Computed values

With r2SCAN+rVV10, we obtain for the band of the bend of OH bonded to Si (the highest in wavenumber of 3 such; one mode per cell) at the reacting site before the step O-H* + (O)2Hf(C5H5)(NMe2)* → (O)3Hf(C5H5)* + HNMe2 (earlier: HfCp(NMe2)3 binds at O-H and loses NMe2 as HNMe2, then the grafted group loses NMe2 as HNMe2 to another O-H) on amorphous SiO2 with 4.1 OH per nm² (1.5 nm² cell) (remark: not checked against measurements; one small patch, and a learned potential made the glass) an IR intensity per cell with the field normal to the surface of 27 km/mol.